Computed values

cesium ruthenium oxide Cs4RuO4 (space group C2/m) by r2SCAN+rVV10 => magnetization M 0.00 μB/atom
zinc manganese chloride ZnMnCl6 (space group P-31m) by r2SCAN+U+rVV10 => magnetization M 0.00 μB/atom
V4FeGaC2 (space group P-6m2) by r²SCAN => magnetization M 0.17 μB/atom
rubidium chromium chloride Rb3CrCl6 (space group R-3c) by r2SCAN+U+rVV10 => magnetization M 0.30 μB/atom